- F-doped amorphous In-Zn-O (one F_O, In:Zn = 1:3), mean over sites: HISS (remark: a learned potential made the glass; not checked against measurements; the sites that gave a value needn't be typical; some of the neutral vacancies are shallow in r2SCAN, and may ionise in a larger cell) Fermi level, counted upwards from the conduction band minimum, at which the ion takes two electrons and parts into a neutral O vacancy and a distant ion (charge +1) 0.61 eV